First-principles data

Crystal & Symmetry & Functional & Formation energy from the elements [eV atom⁻¹] & experiment \\
\hline
hafnium nitride (Hf4N5) & I4/m & DFT (LDA) & -1.97 & - \\
1T-ZrS2 & P-3m1 & r²SCAN+D4 & -1.80 & formation enthalpy -135.3 kcal/mol (298 K) \\